DFT results

When AgSb2Se3Br (#11) is calculated with DFT-r2SCAN, the formation energy is -0.31 eV atom⁻¹.

When Pd4ZnAl3 (#229) is calculated with DFT-PBEsol, the formation energy is -0.82 eV atom⁻¹.